Compound	Case	Functional	Remark	F-Xe bond distance [Å]	Vertical distance above the highest heavy atom of the adsorbate-free surface [Å]
clean (101) face of TiO₂ in the anatase structure	F atom (bonded to Xe) of intact adsorbed XeF2, adsorbate coverage of 0.86 per nm²	r2SCAN+rVV10	at best metastable, as a reacted form is lower	1.96	3.4